We ran r2SCAN shifted to the HSE06 gap on La2Th2O7 (P-4m2) and found that its refractive index at 589 nm (E ⊥ c) is 2.07 and its refractive index n in the crystallographic c direction at λ = 589 nm is 2.05.